First-principles data

Crystal	Symmetry	Functional	Remark	Result
Ni3PtSi4	P2_1/m	DFT-r2SCAN	-	plasma frequency ωp 4.6 eV; Fermi velocity vF (rms) 0.62 ×10⁶ m/s; electron–phonon coupling-weighted log-average phonon energy ħω_log 20 meV; λ-weighted rms phonon frequency √⟨ω²⟩ 26 meV; λ⟨ω²⟩ 200 meV²; energy below which phonons contribute 50% of the EPC constant λ 19 meV
Cu3Si	Pmmn	DFT-r2SCAN	-	plasma frequency ωp 7.2 eV; Fermi velocity vF (rms) 0.96 ×10⁶ m/s; electron–phonon coupling-weighted log-average phonon energy ħω_log 19 meV; λ-weighted rms phonon frequency √⟨ω²⟩ 24 meV; λ⟨ω²⟩ 150 meV²; energy below which phonons contribute 50% of the EPC constant λ 20 meV
YRh4Ge6	I-42m	DFT-r2SCAN	-	plasma energy ħω_p along a 3.5 eV; ωp (E ∥ c) 1.4 eV
Nb15Ru	Pm-3m	DFT-r2SCAN	-	plasma frequency ωp 7.1 eV; Fermi velocity vF (rms) 0.53 ×10⁶ m/s; DOS at EF summed over both spin channels 1.18 per eV per atom; electron–phonon mass-enhancement parameter λ 1.03; electron–phonon transport coupling constant λtr 1.01; phonon energy at which the cumulative transport electron-phonon coupling reaches half its total 18 meV
Nb3B2	P4/mbm	DFT-r2SCAN	-	plasma frequency ωp 4.7 eV; Fermi velocity vF (rms) 0.63 ×10⁶ m/s; electron–phonon coupling-weighted log-average phonon energy ħω_log 32 meV; λ-weighted rms phonon frequency √⟨ω²⟩ 38 meV; λ⟨ω²⟩ 310 meV²; energy below which phonons contribute 50% of the EPC constant λ 29 meV
CaAg2	Imma	DFT-r2SCAN	-	plasma frequency ωp 5.3 eV; Fermi velocity vF (rms) 0.84 ×10⁶ m/s; electron–phonon coupling-weighted log-average phonon energy ħω_log 9.0 meV; λ-weighted rms phonon frequency √⟨ω²⟩ 12 meV; λ⟨ω²⟩ 30 meV²; energy below which phonons contribute 50% of the EPC constant λ 9.8 meV
calcium-intercalated graphite (CaC6)	-	DFT-r2SCAN	-	plasma frequency ωp 6.1 eV; Fermi velocity vF (rms) 0.86 ×10⁶ m/s; electron–phonon coupling-weighted log-average phonon energy ħω_log 32 meV; λ-weighted rms phonon frequency √⟨ω²⟩ 73 meV; λ⟨ω²⟩ 4600 meV²; energy below which phonons contribute 50% of the EPC constant λ 35 meV
Zr8N5	P-4m2	DFT-r2SCAN	-	plasma energy ħω_p along a 2.8 eV; ωp (E ∥ c) 3.8 eV
ScIr2In	P4/mmm	DFT-r2SCAN	-	plasma frequency ωp 3.3 eV; Fermi velocity vF (rms) 0.60 ×10⁶ m/s; DOS at EF summed over both spin channels 0.19 per eV per atom; electron–phonon mass-enhancement parameter λ 0.10; electron–phonon transport coupling constant λtr 0.11; phonon energy at which the cumulative transport electron-phonon coupling reaches half its total 12 meV
YRh2Si	P6_3/mmc	DFT-r2SCAN	-	plasma frequency ωp 3.1 eV; Fermi velocity vF (rms) 0.49 ×10⁶ m/s; electron–phonon coupling-weighted log-average phonon energy ħω_log 15 meV; λ-weighted rms phonon frequency √⟨ω²⟩ 21 meV; λ⟨ω²⟩ 130 meV²; energy below which phonons contribute 50% of the EPC constant λ 15 meV
ZrCo2Si2	I4/mmm	DFT-r2SCAN	-	plasma frequency ωp 4.4 eV; Fermi velocity vF (rms) 0.49 ×10⁶ m/s; electron–phonon coupling-weighted log-average phonon energy ħω_log 25 meV; λ-weighted rms phonon frequency √⟨ω²⟩ 31 meV; λ⟨ω²⟩ 210 meV²; energy below which phonons contribute 50% of the EPC constant λ 21 meV
Y4Sb3Te	Pmmm	DFT-r2SCAN	-	plasma frequency ωp 3.5 eV; Fermi velocity vF (rms) 0.75 ×10⁶ m/s; electron–phonon coupling-weighted log-average phonon energy ħω_log 15 meV; λ-weighted rms phonon frequency √⟨ω²⟩ 16 meV; λ⟨ω²⟩ 48 meV²; energy below which phonons contribute 50% of the EPC constant λ 17 meV
Mn3Fe8Si5	Pm-3m	DFT-PBEsol	-	Drude plasma frequency for carriers of each spin separately 1.1 eV; density of states at the Fermi level per spin 0.32 per eV per atom; spin-resolved e–ph coupling parameter, either spin 0.54; transport EPC parameter in each spin channel 0.46
brezinaite (Cr3S4)	-	DFT-PBEsol	-	Drude plasma frequency for carriers of each spin separately 1.3 eV; density of states at the Fermi level per spin 0.43 per eV per atom; spin-resolved e–ph coupling parameter, either spin 0.66; transport EPC parameter in each spin channel 0.64
Mo2BC	Cmcm	DFT-r2SCAN	Its bands change steeply within kT of the Fermi level, as in a semimetal, so the values depend strongly on where the functional puts the bands' edges	plasma frequency ωp 4.9 eV; Fermi velocity vF (rms) 0.51 ×10⁶ m/s; DOS at EF summed over both spin channels 0.36 per eV per atom; electron–phonon mass-enhancement parameter λ 0.98; electron–phonon transport coupling constant λtr 1.48; phonon energy at which the cumulative transport electron-phonon coupling reaches half its total 12 meV
CaPdPb	P-62m	PBEsol + SOC	-	plasma energy ħω_p along a 3.0 eV; ωp (E ∥ c) 3.2 eV
Ti2CN	R-3m	DFT-r2SCAN	-	plasma energy ħω_p along a 6.4 eV; ωp (E ∥ c) 6.2 eV
HfTaN	P4/nmm	PBEsol + SOC	-	plasma frequency ωp 5.0 eV; Fermi velocity vF (rms) 0.53 ×10⁶ m/s; electron–phonon coupling-weighted log-average phonon energy ħω_log 19 meV; λ-weighted rms phonon frequency √⟨ω²⟩ 32 meV; λ⟨ω²⟩ 510 meV²; energy below which phonons contribute 50% of the EPC constant λ 16 meV
La5AsTe4	I4/mmm	PBEsol + SOC	-	plasma energy ħω_p along a 4.3 eV; ωp (E ∥ c) 3.5 eV
Ca3Pd7Zn2	R-3m	DFT-r2SCAN	-	plasma frequency ωp 3.4 eV; Fermi velocity vF (rms) 0.50 ×10⁶ m/s; DOS at EF summed over both spin channels 0.33 per eV per atom; electron–phonon mass-enhancement parameter λ 0.17; electron–phonon transport coupling constant λtr 0.17; phonon energy at which the cumulative transport electron-phonon coupling reaches half its total 12 meV
Sc2CoAl4Ge2	I4/mmm	DFT-r2SCAN	-	plasma frequency ωp 3.0 eV; Fermi velocity vF (rms) 0.52 ×10⁶ m/s; DOS at EF summed over both spin channels 0.22 per eV per atom; electron–phonon mass-enhancement parameter λ 0.18; electron–phonon transport coupling constant λtr 0.20; phonon energy at which the cumulative transport electron-phonon coupling reaches half its total 23 meV
ZrNiAl-type ScRuSi	-	DFT-r2SCAN	-	plasma frequency ωp 2.4 eV; Fermi velocity vF (rms) 0.43 ×10⁶ m/s; DOS at EF summed over both spin channels 0.19 per eV per atom; electron–phonon mass-enhancement parameter λ 0.35; electron–phonon transport coupling constant λtr 0.50; phonon energy at which the cumulative transport electron-phonon coupling reaches half its total 26 meV
Mg3Zr12Zn	P4/mmm	DFT-r2SCAN	-	plasma energy ħω_p along a 2.3 eV; ωp (E ∥ c) 2.4 eV
Ta3Ga2	P4/mbm	PBEsol + SOC	-	plasma frequency ωp 3.6 eV; Fermi velocity vF (rms) 0.50 ×10⁶ m/s; electron–phonon coupling-weighted log-average phonon energy ħω_log 15 meV; λ-weighted rms phonon frequency √⟨ω²⟩ 18 meV; λ⟨ω²⟩ 60 meV²; energy below which phonons contribute 50% of the EPC constant λ 14 meV
CaBi	P63/mmc	DFT-r2SCAN	-	plasma frequency ωp 4.7 eV; Fermi velocity vF (rms) 1.07 ×10⁶ m/s; DOS at EF summed over both spin channels 0.26 per eV per atom; electron–phonon mass-enhancement parameter λ 0.40; electron–phonon transport coupling constant λtr 0.83; phonon energy at which the cumulative transport electron-phonon coupling reaches half its total 6.2 meV
PrSi	Pnma	DFT-r2SCAN	-	plasma energy ħω_p along a 2.5 eV; plasma frequency along the b axis 4.3 eV; ωp (E ∥ c) 2.5 eV
Pd3Te2	R32	DFT-r2SCAN	-	plasma frequency ωp 3.7 eV; Fermi velocity vF (rms) 0.59 ×10⁶ m/s; electron–phonon coupling-weighted log-average phonon energy ħω_log 13 meV; λ-weighted rms phonon frequency √⟨ω²⟩ 15 meV; λ⟨ω²⟩ 47 meV²; energy below which phonons contribute 50% of the EPC constant λ 14 meV
YCu4Al8	I4/mmm	DFT-r2SCAN	-	plasma frequency ωp 4.5 eV; Fermi velocity vF (rms) 0.69 ×10⁶ m/s; electron–phonon coupling-weighted log-average phonon energy ħω_log 23 meV; λ-weighted rms phonon frequency √⟨ω²⟩ 28 meV; λ⟨ω²⟩ 190 meV²; energy below which phonons contribute 50% of the EPC constant λ 22 meV
BaRh2Sn2	I4/mmm	DFT-r2SCAN	-	plasma energy ħω_p along a 3.0 eV; ωp (E ∥ c) 4.2 eV
Y2AgAu3Al4	P-4m2	PBEsol + SOC	-	plasma energy ħω_p along a 5.4 eV; ωp (E ∥ c) 3.6 eV
Chevrel phase CaMo6S8	-	DFT-r2SCAN	-	plasma frequency ωp 1.6 eV; Fermi velocity vF (rms) 0.16 ×10⁶ m/s; electron–phonon coupling-weighted log-average phonon energy ħω_log 14 meV; λ-weighted rms phonon frequency √⟨ω²⟩ 19 meV; λ⟨ω²⟩ 650 meV²; energy below which phonons contribute 50% of the EPC constant λ 15 meV
Sr2PdAu3Al4	P-4m2	DFT-r2SCAN	-	plasma energy ħω_p along a 5.3 eV; ωp (E ∥ c) 3.6 eV